Computed values

When MgInSc2Ni in Cmcm is calculated with r2SCAN (remark: doubtful: the cell and its end members may not have kept one structure), the alloy formation enthalpy from the I4/mmm parent compounds Mg2Sc2Ni and In2Sc2Ni is -85.64 meV per atom.